Computed values

Within r2SCAN+rVV10, monoclinic La4RhIrSe2 (P2/m, no. 10) is found to have an unscreened plasma frequency of 3.54 eV, a Fermi-surface rms average of v_F of 4.58 ×10⁵ m/s, a λ × ρ_0 of 19.0 ×10⁻¹⁶ Ω m², a plasma frequency along the direction where it is lowest of 3.47 eV, a plasma frequency along the direction where it is highest of 3.65 eV and a ρ_0λ along the best axis of 16.3 ×10⁻¹⁶ Ω m². Within r2SCAN, orthorhombic Y2Au (Pnma, no. 62) is found to have an interband ε_2 at 3 eV of 9.1 and an interband ε_2 at 5 eV of 5.7. Within r2SCAN, YRh2Si (Cmcm) is found to have a width of the hyperbolic region of 0.00 eV and an absorptive part ε_2 of the interband dielectric function averaged from 800 to 2500 nm of 32. Within r2SCAN, hexagonal EuMgZn (P-62m, no. 189) is found to have a V_zz(Eu) of 3.34 ×10²¹ V/m², a quadrupole asymmetry parameter for europium of 0.62, an abs(C_Q) for Eu of 72.9 MHz, a highest Eu NQR frequency of 20.5 MHz, a V_zz(Mg) of -0.30 ×10²¹ V/m² and a quadrupole asymmetry parameter for magnesium of 0.73. orthorhombic Y3CoGe7 (Amm2, no. 38) was studied in r2SCAN, where its average net Bader charge per Y atom equals 1.63 e, its average net Bader charge per Co atom equals -0.57 e and its average net Bader charge per Ge atom equals -0.62 e. Be2SnGeAs4 (I-4) was studied in r2SCAN, where its energy spacing of the two uppermost valence bands equals 0.00 eV. Within r2SCAN, orthorhombic Sr3InAlSi2 (Imm2, no. 44) is found to have an average net Bader charge per Sr atom of 1.34 e, an average net Bader charge per In atom of -0.92 e, an average net Bader charge per Al atom of 0.74 e and an average net Bader charge per Si atom of -1.92 e. TmCo3P2 (Pmmn) was studied in r2SCAN, where its mean atoms-in-molecules (AIM) basin volume for Tm equals 13.2 Å3, its mean atoms-in-molecules (AIM) basin volume for Co equals 11.1 Å3 and its mean atoms-in-molecules (AIM) basin volume for P equals 14.8 Å3. triclinic C16H36Cu2F12N6O4P2 (P-1, no. 2) was studied in r2SCAN+rVV10, where its N–H nearest-neighbor distance equals 1.02 Å, its H–C nearest-neighbor distance equals 1.09 Å, its C–O nearest-neighbor distance equals 1.23 Å, its P–F nearest-neighbor distance equals 1.61 Å and its Cu–O nearest-neighbor distance equals 1.99 Å. trigonal WMoTe2Se2 (P3m1, no. 156) was studied in r2SCAN+rVV10, where its energy spacing of the two uppermost valence bands equals 0.10 eV. orthorhombic Ba3RuN3 (Cmcm, no. 63) was studied in r2SCAN, where its ΔH_f equals -0.63 eV/atom. Within HSE06, BaCuO2 (R-3m) is found to have a magnitude of the largest Cu magnetic moment within atomic spheres of 0.54 μB and a magnitude of the largest O magnetic moment within atomic spheres of 0.21 μB. hexagonal Ca2IrO4 (P-62m, no. 189) was studied in r2SCAN, where its ΔH_f equals -2.24 eV/atom. tetragonal TiPt5Ga (P4/mmm, no. 123) was studied in r2SCAN, where its elastic stiffness C11 equals 335 GPa, its elastic stiffness C12 equals 176 GPa, its elastic stiffness C13 equals 164 GPa, its elastic stiffness C33 equals 285 GPa, its elastic stiffness C44 equals 109 GPa and its elastic stiffness C66 equals 134 GPa. Within r2SCAN, La2NiCuZn4 (Amm2) is found to have an average net Bader charge per La atom of 1.32 e, an average net Bader charge per Ni atom of -0.71 e, an average net Bader charge per Cu atom of -0.64 e and an average net Bader charge per Zn atom of -0.32 e. Y4Zr (I4/m) was studied in r2SCAN, where its ΔH_f equals 0.14 eV/atom.